Computed values

Calculations on pyrite-type SnO2 [Pa-3] (-2% biaxial strain in the (111) plane) with DFT (PBE) (remark: doubtful) yield an orientationally averaged effective hole mass (harmonic average) of 2.333 m₀.
Calculations on TiMg2GeO6 [R3] (+0.8% uniaxial strain along [0001]) with SCAN yield an orientationally averaged effective hole mass (harmonic average) of 1.521 m₀.
Calculations on ScGe2SbSe5 [P3m1] with revPBE yield an orientationally averaged effective hole mass (harmonic average) of 0.712 m₀.
With DFT (PBEsol), we obtain for Na6SiWO8 [P2] (-0.5% biaxial strain in the (100) plane) (remark: doubtful) an orientationally averaged effective hole mass (harmonic average) of 2.922 m₀.
Calculations on monoclinic HfO2 [P21/c] with DFT (PBEsol) (remark: doubtful) yield an orientationally averaged effective hole mass (harmonic average) of 2.551 m₀.
Calculations on wolframite-type MgWO4 [P2/c] (+0.8% biaxial strain in the (100) plane) with DFT (PBEsol) (remark: doubtful) yield an orientationally averaged effective hole mass (harmonic average) of 4.252 m₀.
Calculations on ZnCd3MgTe5 [Cm] with DFT (PBEsol) yield an orientationally averaged effective hole mass (harmonic average) of 0.205 m₀.
With DFT (PBE), we obtain for WSnO5 [Pmc2_1] (-0.8% biaxial strain in the (100) plane) (remark: doubtful) an orientationally averaged effective hole mass (harmonic average) of 4.029 m₀.
With DFT (PBEsol), we obtain for a sheet of SnSiS2Se2 (+6% biaxial strain in its plane) (remark: doubtful) an orientationally averaged effective hole mass (harmonic average) of 0.489 m₀.
Calculations on Zr2PbBaO6 [Pmm2] with PBE+SOC (remark: doubtful) yield an orientationally averaged effective hole mass (harmonic average) of 1.691 m₀.
Calculations on Al2GeSiO7 [Cm] with optB88-vdW (remark: doubtful) yield an orientationally averaged effective hole mass (harmonic average) of 1.960 m₀.
With optB88-vdW, we obtain for AgScRb2Br6 [Fm-3m] (+1.5% biaxial strain in the (111) plane) (remark: doubtful) an orientationally averaged effective hole mass (harmonic average) of 0.695 m₀.
Calculations on RuO4 [C2/c] with DFT-LDA (remark: doubtful) yield an orientationally averaged effective hole mass (harmonic average) of 1.811 m₀.
With DFT (r2SCAN), we obtain for AlGa4InP6 [P3m1] (on the lattice of InGa4AlAs6) an orientationally averaged effective hole mass (harmonic average) of 0.278 m₀.
Calculations on PbCd2Se3 [I-4m2] with MS2 (remark: doubtful) yield an orientationally averaged effective hole mass (harmonic average) of 0.432 m₀.
Calculations on Mo2W2SeTe7 [Pm] with DFT-LDA (remark: doubtful) yield an orientationally averaged effective hole mass (harmonic average) of 1.492 m₀.